Calculated properties

| Crystal | Case | Functional | Remark | Result |
|---|---|---|---|---|
| β-Si$_{3}$N$_{4}$(0001) with surface group densities of 6.0 nm⁻² for NH$_{2}$ and 6.0 nm⁻² for NH | etch step (*N)2(*NH)SiCl + HF(g) → (*N)(*NH)SiClF + *NH (HF breaking the Si-N back bond (to *N)), lateral cell size: 1.50 nm² | r2SCAN+rVV10 | - | calculated energy gap E$_{g}$ of the thin slab with its surface states prior to the reaction 3.92 eV; calculated HOMO–LUMO gap of the thin slab with the reaction products adsorbed, including surface states 3.89 eV |
| hydroxylated α-cristobalite SiO$_{2}$(101) (single silanols, 4.9 OH/nm²) | reaction Ta-O-H* + TiCl4 → Ta-O-TiCl3* + HCl (next cycle's ligand exchange; following O-H* + TaCl5 → O-TaCl4* + HCl and then O-TaCl4* + H2O → O-TaCl3(OH)* + HCl and then O-TaCl3(OH)* + H2O → O-TaCl2(OH)2* + HCl and then O-TaCl2(OH)2* + H2O → O-TaCl(OH)3* + HCl and then O-TaCl(OH)3* + H2O → O-Ta(OH)4* + HCl; the grafted Ta is bonded to one O and one OH of the surface), computational cell spanning 1.63 nm^2 | r2SCAN+rVV10 | - | calculated initial band gap E$_{g}$ of the thin slab with its surface states 5.74 eV; calculated thin-slab E$_{g}$ at the TS including surface states 3.44 eV; calculated E$_{LUMO}$ − E$_{HOMO}$ of the thin slab after the step (surface states counted, any volatile product removed) 3.59 eV |
| (110) surface of germanium with every outermost atom terminated by a single fluorine atom | etch step (*Ge)(*GeF)2GeF + HF(g) → (*GeF)2GeF2 + *GeH (HF breaking the Ge-Ge back bond), lateral cell size: 1.36 nm² | r2SCAN+rVV10 | its k-points omit Γ, so the gap may be too wide | calculated energy gap E$_{g}$ of the thin slab with its surface states prior to the reaction 2.06 eV; calculated E$_{g}$ of the thin slab at the TS, surface states included 1.66 eV; calculated HOMO–LUMO gap of the thin slab with the reaction products adsorbed, including surface states 2.05 eV |
| bare AlN(10-10) | etch step NF3(g) → 3 F (each on 1 Al) + N (on 1 Al and 1 N), with the surface's Al-N formed, and Al-N, Al-N and Al-N parted (NF3 breaking its N-F bond), 0.93 nm² cell | HSE06-D3(BJ)//r2SCAN+rVV10 | crowded by its periodic images | calculated energy gap E$_{g}$ of the thin slab with its surface states prior to the reaction 3.89 eV; E$_{HOMO}$ (slab, before reaction, vs. vacuum) -6.34 eV; E$_{LUMO}$ (slab, before reaction, vs. vacuum) -2.45 eV; calculated HOMO–LUMO gap of the thin slab with the reaction products adsorbed, including surface states 3.27 eV |
| hydroxylated α-Al2O3(0001), with 15.3 bridging OH per nm² | reaction O-H* + (O)2WF4* → (O)3WF3* + HF (later ligand exchange; following O-H* + WF6 → O-WF5* + HF and then O-H* + O-WF5* → (O)2WF4* + HF; the grafted W is bonded to two O and one OH of the surface), 1.37 nm² cell | HSE06-D3(BJ)//r2SCAN+rVV10 | - | calculated initial band gap E$_{g}$ of the thin slab with its surface states 4.32 eV; pre-reaction HOMO level of the slab relative to E$_{vac}$ -7.56 eV; pre-reaction slab LUMO (vs. vacuum) -3.24 eV; calculated E$_{LUMO}$ − E$_{HOMO}$ of the thin slab after the step (surface states counted, any volatile product removed) 4.55 eV; E$_{HOMO}$ − E$_{vac}$ of the slab after the reaction step with any gaseous product removed -7.61 eV; E$_{LUMO}$ of the reacted slab vs. vacuum (any gas-phase product removed) -3.06 eV |
| Si0.5Ge0.5(100)-(2×1), with one H on each dimer atom | etch step (*Si)GeH3 + H(g) → *Si• + GeH4(g) (H• breaking the last Ge-Si back bond, from the Ge side; once the site has reacted with 2 H2), at a site with one Ge that starts bonded to H at 1.53, H at 1.53, H at 1.54 and Si at 2.40 Å, whose 2.40 Å bond breaks, 1.22 nm² cell | HSE06-D3(BJ)//r2SCAN+rVV10 | its k-points omit Γ, so the gap may be too wide; one random arrangement of the alloy | calculated energy gap E$_{g}$ of the thin slab with its surface states prior to the reaction 2.21 eV; E$_{HOMO}$ (slab, before reaction, vs. vacuum) -5.32 eV; E$_{LUMO}$ (slab, before reaction, vs. vacuum) -3.11 eV |
| Si(111):OH (one OH bound to each first-layer Si) | etch step (*Si)3Si(OH) + HF(g) + H2O(g) → (*Si)3SiF + H2O(g) + H2O(g) (HF replacing OH, with H2O as the proton's relay), lateral cell size: 1.15 nm² | HSE06-D3(BJ)//r2SCAN+rVV10 | its k-points omit Γ, so the gap may be too wide | calculated energy gap E$_{g}$ of the thin slab with its surface states prior to the reaction 1.74 eV; E$_{HOMO}$ (slab, before reaction, vs. vacuum) -4.91 eV; E$_{LUMO}$ (slab, before reaction, vs. vacuum) -3.17 eV; calculated post-step slab gap (thin slab, incl. surface states, free of gaseous products) 1.74 eV; E$_{HOMO}$ − E$_{vac}$ of the slab (after the step, any gaseous product desorbed) -5.12 eV; slab LUMO energy vs. vacuum after reaction, with any gas-phase product removed -3.38 eV |